DFT results

When Ba2GdO4 (I4/mmm) is calculated with r2SCAN, the density of states at the Fermi level is 0.65 per eV per atom.

We ran r2SCAN+rVV10 on CsZnAmTe3 (Cmcm) and found that its mean Bader atomic volume of cesium is 39.3 Å³, its mean Bader atomic volume of zinc is 16.7 Å³, its mean Bader atomic volume of americium is 22.6 Å³ and its mean Bader atomic volume of tellurium is 47.0 Å³.